Computed values

At the GGA-PBEsol level, monoclinic LaY5Nb2O14 (C2/m) shows an average distance from La to its 4 nearest neighbors of 2.429 Å and an average distance from Y to its 4 nearest neighbors of 2.258 Å.